Computed values

Q: What does PBEsol give for InCu₂Mg₃ (space group P4/mmm, No. 123) (on the lattice of Mg3Au2In)?
A: The lowest q = 0 optical phonon frequency ν_opt (minus sign if imaginary) is 61.48 cm-1.